Calculated properties

According to r2SCAN meta-GGA, MgCd2S3 (space group I-4m2) (+1.5% uniaxial strain along [001], other dimensions held) has an energy relative to the unstrained cell of 0.983 meV/atom and a uniaxial stress, positive in tension of 1.077 GPa.
At the r2SCAN meta-GGA level, cubic BAs (space group F-43m) (+3.38% shear strain between [110] and [001]) shows an energy relative to the unstrained cell of 7.694 meV/atom and a shear stress of 5.317 GPa.
At the PET-MAD-S 1.6 (machine-learned potential) level, rhombohedral LaAlO3 (space group R-3c) ((10-10) biaxial strain, ε = +2.4%) shows an energy relative to the unstrained cell of 14.00 meV/atom and a mean in-plane stress, positive in tension of 8.466 GPa.
According to r2SCAN meta-GGA, RaMgPH (space group P3m1) (+1% biaxial strain in the (0001) plane) has an energy relative to the unstrained cell of 1.580 meV/atom and a mean in-plane stress, positive in tension of 1.089 GPa.
At the PET-OMat-S (machine-learned potential) level, Ta (space group Im-3m) (uniaxial [111] strain of +1.2%) shows an energy relative to the unstrained cell of 0.893 meV/atom and a uniaxial stress, positive in tension of 1.337 GPa.
According to GFN1-xTB (tight binding), GeC (space group R-3m) ((10-10) biaxial strain, ε = +1.5%) has an energy relative to the unstrained cell of 5.997 meV/atom and a mean in-plane stress, positive in tension of 4.806 GPa.
At the DFT (PBEsol) level, RbO2Cl (space group Cmcm) ((001) biaxial strain, ε = -0.5%) shows an energy relative to the unstrained cell of 0.118 meV/atom and a mean in-plane stress, positive in tension of -0.188 GPa.
According to r²SCAN+SOC, Li2MgCdBiSb (space group Pmm2) (sheared by +3.6% between the [001] and [100] axes) has an energy relative to the unstrained cell of 2.864 meV/atom and a shear stress of 1.001 GPa.
At the DFT (PBEsol) level, wurtzite CdSe (space group P63mc) ((10-10) biaxial strain, ε = -2%) shows an energy relative to the unstrained cell of 4.822 meV/atom and a mean in-plane stress, positive in tension of -1.364 GPa.
According to SevenNet-0 (machine-learned potential), bismuth sulfide (Bi2S3) (space group R-3c) (uniaxial [0001] strain of -0.8%) has an energy relative to the unstrained cell of 0.127 meV/atom and a uniaxial stress, positive in tension of -0.176 GPa.
At the Tersoff (force field) level, gallium arsenide (GaAs) (space group P42/mnm) ((001) biaxial strain, ε∥ = +3.6%, ε⊥ = 0) shows an energy relative to the unstrained cell of 22.53 meV/atom and a mean in-plane stress, positive in tension of 3.951 GPa.
According to r2SCAN meta-GGA, Na2Ga2O2SSe (space group Pm) ((001) biaxial strain, ε = -1%) has an energy relative to the unstrained cell of 1.190 meV/atom and a mean in-plane stress, positive in tension of -1.006 GPa.
At the DFT (PBEsol) level, Be2SnGeP4 (space group I-4) ((001) biaxial strain, ε = -1%) shows an energy relative to the unstrained cell of 1.786 meV/atom and a mean in-plane stress, positive in tension of -1.578 GPa.
At the PET-MAD-S 1.6 (machine-learned potential) level, intermetallic Mg4CuGa (space group I422) ((100) biaxial strain, ε∥ = +3%, ε⊥ = 0) shows an energy relative to the unstrained cell of 11.71 meV/atom and a mean in-plane stress, positive in tension of 3.141 GPa.
At the DFT-LDA level, GaAlB2N4 (space group Pm) ((010) biaxial strain, ε∥ = +3%, ε⊥ = 0) shows an energy relative to the unstrained cell of 31.80 meV/atom and a mean in-plane stress, positive in tension of 20.13 GPa.
At the r2SCAN meta-GGA level, intermetallic Ta3Pd2 (space group I4/mmm) ((001) biaxial strain, ε = +1%) (remark: doubtful) shows an energy relative to the unstrained cell of 2.918 meV/atom.